DFT results

[LDA] SiSeSF5 (#8) (remark: doubtful: it includes the strain energy of another functional's geometry): formation enthalpy = -2.29 eV atom⁻¹
[RPA@r2SCAN] Ge2SO3 (#8): formation enthalpy = -1.24 eV atom⁻¹
[PET-OMat-S (machine-learned potential)] W3Cu (#71): formation enthalpy = 0.33 eV atom⁻¹
[r2SCAN] SnHg2ZnTe4 (#156): formation enthalpy = -0.20 eV atom⁻¹
[PET-OMat-S (machine-learned potential)] Ag2GeS2Te (Cmc21): formation enthalpy = -0.18 eV atom⁻¹
[BEEF-vdW] MgCd2AsClI2 (#6): formation enthalpy = -0.83 eV atom⁻¹
[optB88-vdW] ordered AsSbS1.5Te1.5 (#166) (remark: doubtful: it includes the strain energy of another functional's geometry): formation enthalpy = -0.06 eV atom⁻¹
[r2SCAN-L] SrLaAgSn (#216): formation enthalpy = -0.57 eV atom⁻¹
[MACE-MPA-0 (machine-learned potential)] InGaBi2O8 (P-1): formation enthalpy = -1.32 eV atom⁻¹
[HSE06] Sn3C3Pb2 (#160): formation enthalpy = 0.86 eV atom⁻¹
[r2SCAN] W2IrNi (Pmm2): formation enthalpy = -0.10 eV atom⁻¹
[mBEEF] ordered ZnGe0.5Si0.5SbAs (#5): formation enthalpy = -0.10 eV atom⁻¹